formula; case; method; remark; result
C–C bond cleavage in C2* to give 2 C* on Rh(100); -; harmonic transition-state theory on RPBE//rev-vdW-DF2; -; "lg(k_fwd/s⁻¹) at 200 °C 3.7; lg(k_fwd/s⁻¹) at 300 °C 5.2; lg(k_fwd/s⁻¹) at 400 °C 6.3; log10 of the reverse reaction rate per site in s⁻¹ at unit coverages and 300 °C -9.9"
cyclo[CH2CH2CH2CH2CH2CH2CHCH]* → cyclo[CH2CH2CH2CHCH2CH2CHCH]* + H* on Al/Cu-terminated θ-CuAl2(101); -; harmonic transition-state theory on rev-vdW-DF2; this method missed its lab check on barriers; "lg(k_fwd/s⁻¹) at 200 °C -2.6; lg(k_fwd/s⁻¹) at 300 °C 0.1; lg(k_fwd/s⁻¹) at 400 °C 2.0; log10 of the reverse reaction rate per site in s⁻¹ at unit coverages and 300 °C 1.3; log10 of the reaction probability per gas-surface collision at 300 °C -11.2"
reaction Ir(CH2CHCHCH2)(Cp)* + O* → Ir(cyclo[CCHCHCHCH])(CH2CHCHCH2)* + OH* on Ir(211) precovered with 7.7 O per nm²; A = 1.82 nm²; harmonic transition-state theory on rev-vdW-DF2; "this method missed its lab check on clean surfaces' barriers; may be too fast, as any rise to the separated fragments isn't counted"; "log10 of the forward rate coefficient in s⁻¹ per surface site at 200 °C, for unit coverages of the reactants 4.6; log10 of the forward rate coefficient in s⁻¹ per surface site at 300 °C, for unit coverages of the reactants 6.0; log10 of the forward rate coefficient in s⁻¹ per surface site at 400 °C, for unit coverages of the reactants 6.9"
reaction Ru(cymene)(chd)* + O* → Ru(chd)* + cyclo[C(CH(CH3)2)CHCHC(CH3)(O)CHCH]* on Ru(10-15); chd: 1,3-cyclohexadiene, cymene: p-cymene; harmonic transition-state theory on RPBE//rev-vdW-DF2; "an adsorbate's ring lies on the surface, and has nearly left its metal; the barrier may be far too high, as the path may not begin at the reactant's lowest pose"; "log10 of the forward rate coefficient in s⁻¹ per surface site at 200 °C, for unit coverages of the reactants -20.8; log10 of the forward rate coefficient in s⁻¹ per surface site at 300 °C, for unit coverages of the reactants -14.9; log10 of the forward rate coefficient in s⁻¹ per surface site at 400 °C, for unit coverages of the reactants -10.8"
the reaction N2O* → NO* + N* on Mo(110) precovered with 1.8 CH2CHCHCH2 per nm²; 1.12 nm² cell; harmonic transition-state theory on r²SCAN+rVV10//rev-vdW-DF2; "the same calculation in rev-vdW-DF2 missed its lab check on clean surfaces' barriers; the layer rearranges into a higher form than its reference, and a lower one may exist; an adsorbed state may be short-lived; it may split as it lands; the layer has a lower arrangement that the search missed"; "lg(k_fwd/s⁻¹) at 200 °C 8.1; lg(k_fwd/s⁻¹) at 300 °C 9.0; lg(k_fwd/s⁻¹) at 400 °C 9.6"
the reaction TiCpCl3* → Ti(cyclo[CCHCHCHCH])Cl3* + H* on Si-terminated C54-TiSi2(111) precovered with 3.3 (Cp) per nm²; 1.82 nm² cell; harmonic transition-state theory on r²SCAN+rVV10//rev-vdW-DF2; "the same calculation in rev-vdW-DF2 missed its lab check on clean surfaces' barriers; a lower path may have been missed; may be too fast, as any rise to the separated fragments isn't counted"; "lg(k_fwd/s⁻¹) at 200 °C -5.5; lg(k_fwd/s⁻¹) at 300 °C -2.5; lg(k_fwd/s⁻¹) at 400 °C -0.4; base-10 logarithm of the reaction probability per incident gas molecule at 300 °C, if not blocked by the layer -14.4"
reaction Zr(CH3)2Cp2* → Zr(CH3)2(Cp)* + (Cp)* on Al-terminated D023-ZrAl3(110); -; harmonic transition-state theory on optB88-vdW//rev-vdW-DF2; "the same calculation in rev-vdW-DF2 missed its lab check on barriers; the barrier may be far too high, as the path may not begin at the reactant's lowest pose; the saddle is mainly another motion than the bond's breaking"; "lg(k_fwd/s⁻¹) at 200 °C -0.4; lg(k_fwd/s⁻¹) at 300 °C 1.9; lg(k_fwd/s⁻¹) at 400 °C 3.5; log10 of the reverse reaction rate per site in s⁻¹ at unit coverages and 300 °C -4.8; log10 of the reaction probability per gas-surface collision at 300 °C -9.6"
*AlFI → *AlI + *F on NiAl(100) (Al-terminated); -; harmonic transition-state theory on r²SCAN+rVV10//rev-vdW-DF2; the same calculation in rev-vdW-DF2 missed its lab check on barriers; "lg(k_fwd/s⁻¹) at 200 °C 9.0; lg(k_fwd/s⁻¹) at 300 °C 9.6; lg(k_fwd/s⁻¹) at 400 °C 10.0; log10 of the reverse reaction rate per site in s⁻¹ at unit coverages and 300 °C 5.1"